Q: What does optB88-vdW give for a (110)-cut slab of Zr3Ag5 (approximately 7 Å thick)?
A: The work function is 3.94 eV.

Task: estimate the HSE06 hybrid DFT result for a neutral Au vacancy (V_{Au}) (site 2 of 3) in tetragonal MnAu7 (space group I4/mmm, No. 139) (Au-rich environment, 32 atoms per supercell) (remark: doubtful: it includes the strain energy of another functional's geometry).
Answer: formation energy 0.48 eV

Q: What does HSEsol give for a Ga atom occupying a Si lattice site (Ga_{Si}) (site 4 of 5) in monoclinic Ta3Si5C8 (space group Pm, No. 6) (1 out of 10)?
A: The density of states within about 0.4 eV of the Fermi level is 0.280 states/eV per atom.

Task: estimate the HSEsol result for HfZr4C4N (space group I4/mmm).
Answer: computed band gap 0.00 eV

Task: estimate the SG4 result for a neutral Ni-on-Al antisite (4-fold site) in NiZn2Al6 (space group P31m) (27-atom cell).
Answer: density of states within about 0.4 eV of the Fermi level 0.375 states/eV per atom

Q: What does DFT (PBEsol) give for the tetragonal MoCu (110) surface (space group P4/mmm, No. 123) (9.1 Å slab)?
A: The work function is 4.44 eV.

Q: What does HSE06 hybrid DFT give for a neutral Sn vacancy (V_{Sn}) (site 3 of 3) in monoclinic Pb4Sn3S4Se3 (space group Cm, No. 8) (42-atom supercell)?
A: The mean outward shift of the defect site's first shell of neighbours is 0.093 Å and the largest shift of a host atom is 0.340 Å.

Task: estimate the r2SCAN+SOC result for Sc3ZrO (space group Pm-3m).
Answer: density of states within about 0.4 eV of the Fermi level 1.263 states/eV per atom

Q: What does HSE06 hybrid DFT give for monoclinic B5N3As2 (space group Cm, No. 8)?
A: The computed widest gap near the Fermi level is 0.762 eV and the computed gap between filled and empty levels is 0.762 eV.

Q: What does DFT (PBEsol) give for orthorhombic titanium arsenide (TiAs) (space group Cmcm, No. 63)?
A: The volume is 16.8 Å³ per atom.

Task: estimate the r2SCAN meta-GGA result for an Ag atom occupying a Cu lattice site (Ag_{Cu}) in chalcopyrite CuBS2 (1 out of 10).
Answer: lattice constant a 5.031 Å, lattice constant c 9.023 Å, mean distance from the doped site to its 4 nearest neighbours 2.427 Å and change in volume per atom 1.529 %

Q: What does vdW-DF2 give for a neutral P vacancy (V_{P}) in monoclinic BaPtP2 (space group P2/m, No. 10) (32-atom supercell)?
A: The density of states within about 0.4 eV of the Fermi level is 0.188 states/eV per atom.

Q: What does HSE06 hybrid DFT give for the cubic TiMnIrSn (110) surface (space group F-43m, No. 216) (4.4 Å slab) (remark: doubtful)?
A: The work function is 4.37 eV.

Q: What does r2SCAN meta-GGA give for tetragonal Sc9ZrAl2 (space group P4/mmm, No. 123)?
A: The lattice constant a is 4.463 Å and the lattice constant c is 13.61 Å.

Task: estimate the DFT (PBEsol) result for CsHgTlCl6 (space group P312).
Answer: formation energy -1.04 eV per atom

Q: What does PET-OMat-S (machine-learned potential) give for Zr6IrTe2 (space group P-62m)?
A: The volume is 22.0 Å³ per atom.

Q: What does DFT-LDA give for a neutral Ag vacancy (V_{Ag}) (site 4 of 5) in tetragonal Ag12InSn3 (space group P4/mmm, No. 123) (32 atoms per supercell, pure elements as reference) (remark: doubtful: it includes the strain energy of another functional's geometry)?
A: The formation energy is 0.77 eV.

Task: estimate the r2SCAN meta-GGA result for orthorhombic Ni3Sn2In (space group Cmcm, No. 63).
Answer: formation energy -0.17 eV per atom

Q: What does r2SCAN meta-GGA give for Ba2Cu2SO3 (space group Fmmm)?
A: The mean distance from S to its 2 nearest neighbours is 2.211 Å.

Q: What does r2SCAN meta-GGA give for RhPS (space group P213)?
A: The formation energy is -0.86 eV per atom.

Q: What does DFT (PBEsol) give for hexagonal YAgSn (space group P63mc, No. 186)?
A: The density of states within about 0.2 eV of the Fermi level is 0.180 states/eV per atom.

Task: estimate the AM05 result for Ni substituting for Si (next to 3 Ru, 4 Sc and 2 Ti) in Sc2TiRu3Si3 (space group Cm) (1 in 9) (remark: doubtful: it includes the strain energy of another functional's geometry).
Answer: substitution energy 1.74 eV

Task: estimate the DFT (PBEsol) result for a neutral Zr self-interstitial (Zr_{i}) in hexagonal Zr5In3 (space group P63/mcm, No. 193) (32-atom supercell).
Answer: density of states within about 0.4 eV of the Fermi level 0.987 states/eV per atom

Task: estimate the HSE06 hybrid DFT result for a Ba atom occupying a La lattice site (Ba_{La}) (8-fold site) in monoclinic La4CuO7 (space group C2/m, No. 12) (1 out of 12) (remark: doubtful: the cell isn't fully relaxed).
Answer: density of states within about 0.4 eV of the Fermi level 0.035 states/eV per atom

Q: What does r2SCAN meta-GGA give for trigonal Zr6CO2 (space group P-31m, No. 162)?
A: The volume is 16.3 Å³ per atom.

Task: estimate the DFT (PBEsol) result for the tetragonal YRe4Si2 (001) surface (space group P42/mnm, No. 136) (10.3 Å slab).
Answer: density of states within about 0.2 eV of the Fermi level 0.541 states/eV per atom

Task: estimate the rMS-RPBEl result for a P atom occupying a Te lattice site (P_{Te}) (site 3 of 3) in monoclinic zirconium tritelluride (ZrTe3) (space group P21/m, No. 11) (1 out of 24) (remark: doubtful: it includes the strain energy of another functional's geometry).
Answer: substitution energy 1.50 eV

Q: What does DFT (PBEsol) give for hexagonal Ca3RhIn3Ge2 (space group P-62m, No. 189)?
A: The density of states within about 0.2 eV of the Fermi level is 0.608 states/eV per atom.

Task: estimate the DFT (PBEsol) result for a neutral Zr vacancy in ZrNi2Zn3 (space group P6/mmm) (36-atom cell).
Answer: density of states within about 0.4 eV of the Fermi level 0.633 states/eV per atom

Task: estimate the MS0 result for In substituting for Al (4-fold site) in Sr2Pt4CuAl3 (space group P-4m2) (1 in 12) (remark: doubtful: it includes the strain energy of another functional's geometry).
Answer: substitution energy 0.65 eV

Task: estimate the HSE06 hybrid DFT result for triclinic ordered In0.625Ga0.375As0.5Sb0.5 (space group P1, No. 1).
Answer: computed gap between filled and empty levels 0.019 eV

Task: estimate the r2SCAN meta-GGA result for the tetragonal HfTi4C2N3 (110) surface (space group I4mm, No. 107) (6.5 Å slab).
Answer: density of states within about 0.2 eV of the Fermi level 0.267 states/eV per atom